Simulation summary

| compound | space group | method | remark | result |
|---|---|---|---|---|
| BaMgAs2 | Fmm2, no. 42 | r2SCAN+SOC | The undoped crystal's own electrons and holes change the coefficient by 10 μV/K or more up to 10²⁰ per cm³ at 300 K, up to 10²¹ at 600 K and up to 10²¹ at 900 K, and the second set's often at heavier doping and lower temperature too. Those values, of which some even have their sign reversed, hang on the gap, and on giving electrons and holes the same relaxation time. r2SCAN usually makes a gap too narrow. HSE06 gives these bands a gap of 0.12 eV | undoped Seebeck coefficient with scattering by density of states (300 K) -75 μV/K; undoped Seebeck coefficient with scattering by density of states (600 K) -47 μV/K; undoped Seebeck coefficient with scattering by density of states (900 K) -40 μV/K |
| HoBi2O4Cl | P4/mmm | r2SCAN+SOC | - | undoped Seebeck coefficient with scattering by density of states (900 K) -958 μV/K |
| γ′-GaSe | R-3m | HSE06+SOC | - | undoped Seebeck coefficient with scattering by density of states (900 K) -766 μV/K |
| Sr2TaO3N | Cmcm | r2SCAN+SOC | - | undoped Seebeck coefficient with scattering by density of states (900 K) -496 μV/K |